h-BN, Ta substitutional on B (Ta_B) by r2SCAN+rVV10 -> nearest-neighbour Ta–N distance, charge state -1 1.97 Å, magnitude of the Ta displacement from its lattice site for defect charge -1 1.40 Å, nearest-neighbour Ta–N distance, charge state -2 2.01 Å, magnitude of the Ta displacement from its lattice site for defect charge -2 1.45 Å
α-Si3N4 (space group P31c), interstitial Ta atom (Ta_i) by DD-RSH-CAM -> nearest-neighbour Ta–N distance, charge state +4 2.20 Å, nearest-neighbour Ta–N distance, charge state +3 2.32 Å, nearest-neighbour Ta–N distance, charge state +2 2.32 Å, nearest-neighbour Ta–N distance, charge state +1 2.36 Å, nearest-neighbour Ta–N distance, charge state -1 2.34 Å, nearest-neighbour Ta–N distance, charge state -2 2.17 Å
Al7BN8 (space group Cm), Ta on Al's site, an ordered alloy, on the 4b site with 4 N neighbours at a mean 1.90 Å by DD-RSH-CAM -> nearest-neighbour Ta–N distance, charge state -1 2.00 Å, magnitude of the Ta displacement from its lattice site for defect charge -1 0.28 Å, nearest-neighbour Ta–N distance, charge state -3 2.02 Å, magnitude of the Ta displacement from its lattice site for defect charge -3 0.31 Å
ScAl7N8 (space group Cm), Ta on Al's site, an ordered alloy, on the 2a site with 4 N neighbours at a mean 1.91 Å by DD-RSH-CAM -> nearest-neighbour Ta–N distance, charge state +2 1.91 Å, magnitude of the Ta displacement from its lattice site for defect charge +2 0.08 Å, nearest-neighbour Ta–N distance, charge state +1 1.98 Å, magnitude of the Ta displacement from its lattice site for defect charge +1 0.23 Å, nearest-neighbour Ta–N distance, charge state 0 2.00 Å, magnitude of the Ta displacement from its lattice site for defect charge 0 0.25 Å